First-principles data

Task: estimate the SOGGA result for the (10-10) surface of Zr2Ge (P-62m) (12.8 Å film).
Answer: density of electronic states g(E) within roughly 0.2 eV on either side of the Fermi level 0.941 states/eV per atom

Q: What does r²SCAN give for a (101̄0) slab of rhombohedral Y₄Zn₃Al (R3̄m, #166) (7.2 Å film)?
A: The density of electronic states g(E) within roughly 0.2 eV on either side of the Fermi level is 0.943 states/eV per atom.

Task: estimate the rVV10 result for a nanosheet of monoclinic TaPt₂SSe₅ (Cm, #8) (1 layer).
Answer: density of electronic states g(E) within roughly 0.2 eV on either side of the Fermi level 0.565 states/eV per atom

Q: What does r²SCAN give for the (10-10) surface of RhCoPt2 (R-3m) (7.8 Å film)?
A: The density of electronic states g(E) within roughly 0.2 eV on either side of the Fermi level is 1.079 states/eV per atom, the spin polarisation near the Fermi level is -36.37 % and the maximum atom-resolved spin moment is 2.293 Bohr magnetons.